Computed values

## Mg₂Sc₃Cu (P4/mmm)
MACE-MPA-0 (machine-learned potential) results
remark: without LO-TO splitting
highest-frequency Γ mode without LO–TO splitting: 230 cm-1

## MgCdHg2Se4 (Pm), on the lattice of MgCdHg2S4
PET-MAD-S 1.6 (machine-learned potential) results
remark: without LO-TO splitting
highest-frequency Γ mode without LO–TO splitting: 333 cm-1

## K3AgZn2Se4 (Cm)
GGA-PBEsol results
remark: without LO-TO splitting
highest-frequency Γ mode without LO–TO splitting: 242 cm-1

## CuZn2AlS4 (I-4)
HSE06 results
remark: without LO-TO splitting
highest-frequency Γ mode without LO–TO splitting: 442 cm-1

## LiBiS₂ (R3̄m), (0001) plane strained biaxially by +0.75%
GGA-PBEsol results
remark: without LO-TO splitting
highest-frequency Γ mode without LO–TO splitting: 265 cm-1

## BaTiN₂ (P4/nmm)
GGA-PBEsol results
remark: without LO-TO splitting
highest-frequency Γ mode without LO–TO splitting: 786 cm-1

## Mo₂ReSSe₅ (Cm), -2.4% (001) biaxial strain, out-of-plane dimension fixed
rVV10 results
remark: without LO-TO splitting
highest-frequency Γ mode without LO–TO splitting: 365 cm-1

## CaPtAsN (P4/nmm)
GGA-PBEsol results
remark: without LO-TO splitting
highest-frequency Γ mode without LO–TO splitting: 793 cm-1

## Heusler HfCo₂Ga, -3% [111] uniaxial strain
MACE-MPA-0 (machine-learned potential) results
remark: without LO-TO splitting
highest-frequency Γ mode without LO–TO splitting: 236 cm-1

## Li3PS4 (I-42m)
GGA-PBEsol results
remark: without LO-TO splitting
highest-frequency Γ mode without LO–TO splitting: 529 cm-1

## Zr₃SSe₅ (P3m1), 4 GPa
GFN1-xTB (tight binding) results
remark: doubtful: it relaxed to a cell whose proportions differ from the given one's by over 8%; without LO-TO splitting
highest-frequency Γ mode without LO–TO splitting: 274 cm-1

## MgZnSeS (P1), (001) plane strained biaxially by -1.2%
r²SCAN results
remark: without LO-TO splitting
highest-frequency Γ mode without LO–TO splitting: 358 cm-1